Computed values

TaNbS4 (Pm, #6), compare: mixture by BEEF-vdW against the same mixture relaxed again → BEEF-vdW decomposition energy ΔEd (compound minus competing-phase mixture) -4 meV per atom